Relaxed structures from a DFT study of V on Si's site near the interface of SiO2 on the polar faces of 4H-SiC

They can include metastable forms and reference structures, such as a clean host or a free molecule. Learned potentials proposed many of the starting structures, and made any amorphous part.

A periodic cell (C182H16O126Si239V, charge -1, net moment 2 μB), relaxed in HSE06:
564
Lattice="10.6704 11.089 0 -11.524 11.089 0 -0.8096 0.6209 25.9901" pbc="T T T"
C 4.042 4.608 0.511
C 3.645 15.721 0.517
C -7.927 7.626 0.641
C 3.141 7.634 0.631
C 0.968 5.3 0.738
C 6.004 6.827 0.677
C -4.943 6.866 0.72
C -2.828 9.03 0.719
C 8.3 9.184 0.677
C -3.559 12.129 0.747
C -6.588 12.719 0.662
C 4.51 12.726 0.664
C 0.587 16.378 0.733
C 1.887 2.38 0.78
C -1.081 3.058 0.806
C -1.914 6.069 0.824
C 0.173 8.286 0.824
C -5.792 9.817 0.797
C 5.305 9.822 0.8
C -8.778 10.562 0.776
C 2.317 10.562 0.778
C -0.669 11.185 0.785
C 10.441 11.221 0.779
C 7.527 12.168 0.761
C 1.466 13.464 0.78
C -1.495 14.102 0.804
C -4.493 14.978 0.792
C 6.606 14.992 0.799
C -2.233 17.046 0.776
C -0.249 19.381 0.821
Si 2.753 5.852 1.174
Si -7.901 13.982 1.244
Si 3.204 13.985 1.247
Si 2.341 16.938 1.184
Si -6.223 8.089 1.346
Si 4.858 8.082 1.343
Si -4.065 10.327 1.287
Si 7.038 10.349 1.292
Si -5.807 16.218 1.302
Si 5.312 16.222 1.309
V -3.649 18.383 1.253
Si 0.609 3.579 1.4
Si -2.358 4.321 1.407
Si -3.245 7.321 1.365
Si 1.885 8.819 1.353
Si -1.119 9.492 1.396
Si -7.064 11.044 1.375
Si 4.038 11.042 1.376
Si 1.034 11.747 1.398
Si -10.063 11.756 1.395
Si -4.925 13.266 1.362
Si 6.168 13.28 1.372
Si 0.186 14.665 1.397
Si -2.769 15.389 1.391
Si -0.633 17.656 1.438
Si 1.461 19.908 1.355
Si -1.551 20.609 1.388
Si -0.226 6.582 1.452
Si -1.886 12.436 1.513
Si 9.207 12.457 1.512
C 2.752 5.843 3.131
C 2.329 16.932 3.136
C -3.222 7.319 3.247
C -6.22 8.073 3.229
C 4.872 8.076 3.232
C 1.903 8.806 3.243
C -4.064 10.311 3.204
C 7.03 10.319 3.212
C -4.929 13.239 3.248
C -7.903 13.985 3.173
C 3.194 13.988 3.174
C -5.798 16.197 3.208
C 5.301 16.202 3.209
C 1.478 19.894 3.243
C 0.621 3.609 3.277
C -2.361 4.358 3.278
C -0.222 6.57 3.304
C -1.1 9.519 3.275
C -7.062 11.036 3.253
C 4.034 11.038 3.255
C -10.053 11.757 3.275
C 1.041 11.756 3.275
C -1.922 12.471 3.347
C 9.176 12.478 3.348
C 6.165 13.244 3.255
C 0.193 14.697 3.275
C -2.786 15.441 3.269
C -0.645 17.659 3.297
C -3.646 18.41 3.328
C -1.523 20.614 3.274
Si 2.345 4.127 3.826
Si 4.453 6.344 3.826
Si -4.507 8.572 3.843
Si 6.604 8.56 3.839
Si -6.213 14.48 3.849
Si 1.914 15.216 3.827
Si 4.02 17.431 3.832
Si 0.211 1.894 3.929
Si -0.651 4.842 3.901
Si -3.66 5.594 3.863
Si 1.5 7.071 3.856
Si -1.516 7.802 3.898
Si -7.494 9.308 3.872
Si 3.609 9.305 3.872
Si 0.618 10.024 3.888
Si -2.373 10.749 3.909
Si 8.723 10.747 3.907
Si -5.354 11.52 3.868
Si 5.745 11.516 3.873
Si -8.34 12.269 3.864
Si 2.758 12.267 3.864
Si -0.217 12.985 3.928
Si -3.225 13.726 3.894
Si 7.872 13.721 3.899
Si 4.882 14.477 3.853
Si -1.083 15.936 3.893
Si -4.081 16.699 3.859
Si 1.066 18.16 3.855
Si -1.957 18.889 3.896
Si 0.186 21.114 3.887
C 2.344 4.126 5.739
C 4.454 6.344 5.735
C -4.508 8.565 5.742
C 1.917 15.215 5.739
C 4.027 17.433 5.735
C 0.201 1.897 5.804
C -0.654 4.849 5.779
C -3.656 5.596 5.754
C 1.494 7.073 5.753
C -1.513 7.806 5.779
C 6.581 8.574 5.753
C -7.49 9.305 5.766
C 3.604 9.306 5.768
C 0.62 10.029 5.782
C -2.375 10.752 5.789
C 8.723 10.754 5.79
C -5.355 11.505 5.761
C 5.74 11.509 5.765
C -8.34 12.262 5.767
C 2.756 12.263 5.767
C -0.227 12.986 5.803
C -3.227 13.718 5.777
C 7.869 13.721 5.779
C -6.213 14.467 5.751
C 4.884 14.472 5.753
C -1.082 15.939 5.776
C -4.085 16.672 5.763
C 1.069 18.162 5.753
C -1.927 18.9 5.789
C 0.196 21.12 5.783
Si 0.642 3.628 6.383
Si -2.369 4.36 6.376
Si 2.766 5.844 6.383
Si -0.214 6.577 6.373
Si -3.233 7.327 6.365
Si -6.214 8.068 6.373
Si 4.886 8.069 6.374
Si 1.908 8.798 6.391
Si -1.087 9.531 6.402
Si -4.084 10.278 6.399
Si 7.012 10.276 6.401
Si -7.061 11.027 6.392
Si 4.036 11.027 6.393
Si -10.042 11.757 6.406
Si 1.054 11.758 6.405
Si -1.946 12.484 6.387
Si 9.152 12.481 6.388
Si -4.939 13.227 6.378
Si 6.157 13.226 6.381
Si -7.91 13.982 6.388
Si 3.185 13.983 6.389
Si 0.211 14.72 6.381
Si -2.799 15.45 6.376
Si -5.793 16.199 6.363
Si 5.302 16.201 6.364
Si 2.335 16.934 6.384
Si -0.642 17.669 6.374
Si -3.66 18.416 6.351
Si 1.48 19.887 6.39
Si -1.512 20.619 6.404
C -0.211 6.583 8.249
C -3.236 7.334 8.241
C -5.8 16.201 8.249
C 5.299 16.202 8.247
C -3.662 18.423 8.237
C 0.646 3.629 8.261
C -2.366 4.359 8.254
C 2.759 5.842 8.283
C -6.211 8.065 8.268
C 4.884 8.065 8.271
C -9.19 8.798 8.283
C 1.907 8.797 8.283
C -1.086 9.536 8.286
C -4.084 10.281 8.29
C 7.014 10.283 8.294
C -7.063 11.022 8.29
C 4.034 11.022 8.291
C -10.044 11.761 8.297
C 1.053 11.76 8.296
C -1.947 12.48 8.26
C 9.15 12.482 8.262
C -4.943 13.216 8.262
C 6.154 13.217 8.264
C -7.91 13.975 8.289
C 3.187 13.975 8.289
C 0.219 14.718 8.261
C -2.791 15.445 8.256
C 2.333 16.931 8.283
C -0.636 17.67 8.252
C -1.511 20.627 8.29
Si -1.056 3.106 8.849
Si -1.934 6.116 8.824
Si -1.483 14.195 8.849
Si -4.532 14.948 8.835
Si 6.565 14.948 8.836
Si -2.362 17.206 8.822
Si 1.054 5.347 8.911
Si -4.933 6.833 8.888
Si -7.909 7.567 8.916
Si 3.189 7.566 8.917
Si 0.199 8.301 8.901
Si -2.801 9.047 8.903
Si -5.789 9.785 8.922
Si 5.309 9.784 8.922
Si -8.765 10.523 8.915
Si 2.332 10.523 8.915
Si -11.761 11.267 8.909
Si -0.664 11.267 8.907
Si -3.65 12.009 8.915
Si 7.448 12.008 8.917
Si -6.641 12.742 8.939
Si 4.456 12.741 8.94
Si -9.613 13.491 8.925
Si 1.483 13.491 8.924
Si -7.49 15.698 8.918
Si 3.607 15.698 8.917
Si 0.626 16.435 8.911
Si -5.358 17.922 8.886
Si -0.229 19.39 8.901
Si -3.227 20.134 8.901
C -1.044 3.094 10.709
C -1.935 6.121 10.672
C -1.47 14.181 10.709
C -4.541 14.936 10.685
C 6.556 14.937 10.686
C -2.361 17.21 10.672
C 1.052 5.343 10.82
C -4.932 6.831 10.784
C -7.904 7.568 10.821
C 3.192 7.567 10.822
C 0.194 8.295 10.791
C -2.803 9.046 10.797
C -5.788 9.785 10.826
C 5.309 9.784 10.826
C -8.769 10.525 10.804
C 2.327 10.524 10.804
C -11.765 11.275 10.801
C -0.668 11.274 10.798
C -3.646 12.012 10.825
C 7.452 12.013 10.827
C -9.616 13.499 10.831
C 1.482 13.499 10.829
C -7.486 15.698 10.825
C 3.612 15.698 10.823
C 0.626 16.431 10.82
C -5.358 17.919 10.784
C -0.232 19.384 10.792
C -3.228 20.134 10.797
C -6.644 12.74 10.869
C 4.453 12.74 10.869
Si -2.365 4.354 11.089
Si -2.791 15.444 11.087
Si -5.326 5.093 11.385
Si -0.258 6.561 11.394
Si -3.216 7.299 11.384
Si -9.201 8.8 11.416
Si 1.897 8.799 11.416
Si -1.084 9.543 11.392
Si -4.078 10.281 11.437
Si 7.02 10.28 11.436
Si -10.052 11.765 11.406
Si 1.045 11.765 11.404
Si -4.919 13.254 11.448
Si 6.179 13.254 11.449
Si -5.753 16.182 11.385
Si -0.685 17.65 11.393
Si -3.642 18.388 11.384
Si -1.511 20.632 11.392
Si -1.51 1.426 11.452
Si 0.604 3.622 11.455
Si 2.764 5.844 11.452
Si -6.197 8.061 11.461
Si 4.901 8.06 11.461
Si -7.076 10.999 11.478
Si 4.021 10.998 11.478
Si -1.937 12.515 11.451
Si -7.923 13.991 11.499
Si 3.174 13.99 11.498
Si 0.177 14.71 11.454
Si 2.337 16.932 11.451
C -2.359 4.337 12.812
C -2.785 15.426 12.811
C -5.28 5.081 13.264
C -0.287 6.531 13.294
C -3.197 7.268 13.279
C -9.22 8.796 13.29
C 1.876 8.795 13.289
C -1.083 9.557 13.26
C -4.079 10.28 13.325
C 7.02 10.279 13.324
C -10.048 11.766 13.263
C 1.048 11.766 13.261
C -5.707 16.17 13.265
C -0.713 17.619 13.294
C -3.624 18.357 13.279
C -1.508 20.646 13.261
C -1.515 1.452 13.429
C 0.563 3.626 13.407
C 2.783 5.858 13.356
C -6.179 8.055 13.402
C 4.918 8.055 13.403
C -7.078 10.98 13.402
C 4.018 10.98 13.4
C -1.943 12.541 13.426
C -4.904 13.267 13.38
C 6.193 13.267 13.38
C 0.136 14.715 13.406
C 2.357 16.948 13.355
C -7.943 14.011 13.462
C 3.154 14.011 13.46
Si -0.905 4.792 13.84
Si -3.46 5.436 13.786
Si -1.503 7.813 13.84
Si -1.332 15.881 13.839
Si -3.886 16.525 13.786
Si -1.929 18.902 13.84
Si -2.742 2.881 13.87
Si -6.543 6.298 13.915
Si 4.554 6.298 13.917
Si 1.419 7.071 13.89
Si -10.481 10.046 13.879
Si 0.616 10.045 13.876
Si -2.369 10.774 13.924
Si 8.728 10.774 13.924
Si -3.169 13.97 13.869
Si 0.992 18.16 13.889
Si 0.224 1.873 13.988
Si 2.244 4.197 14.038
Si -4.435 8.526 13.954
Si 6.663 8.526 13.954
Si -7.543 9.216 14.029
Si 3.554 9.215 14.028
Si -5.356 11.519 13.963
Si 5.742 11.517 13.959
Si -8.364 12.236 13.959
Si 2.732 12.236 13.957
Si -0.205 12.962 13.986
Si -6.176 14.504 13.957
Si 4.92 14.504 13.956
Si 1.818 15.286 14.036
C -2.379 4.407 15.128
C -2.805 15.495 15.127
H 1.258 7.143 15.337
H 0.832 18.232 15.336
O -6.306 6.165 15.544
O 4.79 6.161 15.546
O -1.56 7.942 15.47
O -10.43 10.213 15.524
O 0.664 10.212 15.521
O -1.986 19.031 15.471
O 0.43 1.657 15.649
O -4.107 8.56 15.585
O 6.991 8.561 15.585
O -7.775 8.941 15.647
O 3.32 8.938 15.645
O -2.364 10.511 15.554
O 8.734 10.511 15.555
O -5.462 11.534 15.579
O 5.639 11.525 15.575
O -8.572 12.114 15.589
O 2.519 12.114 15.587
O -0.005 12.746 15.647
O -6.013 14.719 15.588
O 5.083 14.722 15.585
O 1.987 4.485 15.655
O 1.561 15.576 15.652
Si -2.612 9.001 16.118
Si -3.038 20.09 16.118
H -2.397 4.448 16.212
Si -9.996 11.631 16.214
Si 1.094 11.631 16.209
H -2.822 15.534 16.212
Si -6.344 16.003 16.514
Si 4.754 16.006 16.511
H -0.699 1.777 17.064
Si 2.394 5.135 17.09
O 2.437 6.749 17.084
Si -8.03 8.249 17.106
Si 3.068 8.246 17.104
Si -5.314 11.841 17.143
Si 5.789 11.843 17.135
H -1.137 12.854 17.081
Si 1.967 16.229 17.086
O 2.009 17.843 17.081
O -4.084 12.865 17.328
O 7.024 12.862 17.312
O -7.651 15.659 17.398
O 3.447 15.666 17.395
O -4.834 5.28 17.646
O -5.262 16.367 17.65
O -2.352 8.943 17.686
O -6.648 12.554 17.738
O 4.457 12.572 17.712
O -2.779 20.034 17.686
O -6.575 8.191 17.792
O 4.525 8.19 17.787
O -9.876 11.491 17.815
O 1.207 11.49 17.808
O -1.077 1.562 17.926
O -5.043 10.409 17.861
O 6.049 10.415 17.865
O -1.516 12.637 17.942
O -9.026 9.097 18.059
O 2.069 9.096 18.052
O 1.502 4.591 18.323
O 1.075 15.687 18.319
Si -2.924 13.248 18.385
Si 8.181 13.248 18.371
O -2.395 3.782 18.5
O -2.817 14.87 18.504
Si -5.532 9.072 18.636
Si 5.562 9.075 18.637
O -2.16 6.48 18.706
O -2.592 17.569 18.701
Si -2.72 7.987 18.929
Si -9.625 10.32 18.935
Si 1.459 10.316 18.924
Si -3.145 19.078 18.93
O -4.33 8.071 19.031
O -4.755 19.171 19.04
Si -6.983 13.308 19.137
Si 4.114 13.312 19.115
Si -5.232 5.041 19.24
O 2.552 13.694 19.245
Si -5.656 16.126 19.244
O -8.542 13.698 19.272
O -6.052 14.574 19.408
O 5.037 14.58 19.405
Si -2.414 5.072 19.48
Si -2.838 16.163 19.48
Si 1.876 3.714 19.649
O 0.051 10.01 19.641
Si 1.457 14.802 19.637
H -6.277 5.943 19.711
H -6.704 17.025 19.717
O -0.362 21.11 19.655
O 7.756 12.543 19.761
O -3.351 12.555 19.782
O -6.241 9.556 19.988
O 4.836 9.553 19.982
O -3.889 5.228 20.124
O 2.489 10.666 20.142
O -4.312 16.315 20.127
O 0.519 3.008 20.178
O -8.588 10.658 20.155
O 4.523 12.247 20.244
O 0.101 14.103 20.175
O -2.069 8.598 20.258
O -6.571 12.253 20.277
O -2.477 19.677 20.255
O -1.324 4.846 20.64
O -1.741 15.943 20.636
Si -7.041 10.768 20.67
Si 4.036 10.772 20.65
Si -1.017 9.685 20.81
Si -1.435 20.771 20.816
O 2.424 4.657 20.874
O 2.026 15.735 20.861
Si -0.523 3.593 21.286
O -1.852 10.978 21.305
O 9.239 10.969 21.301
Si 8.24 12.247 21.268
Si -2.847 12.258 21.282
Si -0.936 14.693 21.284
O -1.562 2.452 21.724
O -1.972 13.552 21.727
O 0.678 17.793 21.742
O 1.045 6.689 21.768
O -0.248 9.004 22.058
O -0.661 20.086 22.061
Si 1.646 5.238 22.182
O -6.571 10.686 22.217
O 4.484 10.708 22.199
O -4.172 12.032 22.206
O 6.9 12.037 22.17
Si 1.254 16.334 22.163
O 0.404 4.208 22.48
O 0.004 15.314 22.468
Si -0.199 18.71 22.75
Si 0.188 7.632 22.767
Si 5.607 11.538 23.04
Si -5.466 11.529 23.071
O -1.131 6.79 23.226
O -1.491 17.825 23.19
O 2.517 5.474 23.518
O 2.127 16.577 23.501
O 4.794 12.666 23.834
O -6.297 12.65 23.851
O 1.132 7.934 24.046
O 0.741 19.004 24.037
O -2.27 4.467 24.132
O -2.631 15.505 24.11
O 3.908 8.191 24.227
O 6.149 10.635 24.236
O -7.398 14.783 24.235
O 3.703 14.79 24.248
O -1.344 2.042 24.338
O -6.019 5.999 24.328
O -7.157 8.194 24.291
O -4.42 8.243 24.308
O -4.919 10.647 24.292
O -1.767 13.084 24.33
O -6.469 17.087 24.292
O -2.812 21.491 24.308
O -8.72 10.12 24.355
O 2.381 10.127 24.35
O -2.375 10.351 24.363
O 0.006 11.236 24.357
O -11.096 11.263 24.351
O -8.892 12.671 24.385
O 2.202 12.678 24.393
O -4.854 19.339 24.405
Si -1.509 5.879 24.5
Si -1.87 16.922 24.47
Si -7.847 16.256 24.618
Si 3.26 16.262 24.622
Si -5.78 7.517 24.846
Si 5.266 7.516 24.847
Si -8.653 8.567 24.784
Si 2.433 8.57 24.772
Si -7.44 13.292 24.769
Si 3.659 13.293 24.77
Si -3.779 9.667 24.856
Si 7.312 9.723 24.86
Si -9.6 11.327 24.927
Si 1.503 11.327 24.93
Si -1.459 11.605 24.916
Si 9.628 11.635 24.905
Si -2.303 3.127 25.076
Si -2.708 14.184 25.073
O -0.102 5.671 25.316
O -0.472 16.727 25.31
O -2.911 17.803 25.331
O -2.543 6.768 25.383
O -4.068 13.217 25.361
O 7.016 13.246 25.366
H 0.994 3.009 25.677
H -4.844 4.505 25.695
H -0.655 8.861 25.721
H -6.631 10.45 25.695
H 4.473 10.452 25.696
H 0.573 14.094 25.676
H -5.274 15.591 25.687
H -1.082 19.958 25.716
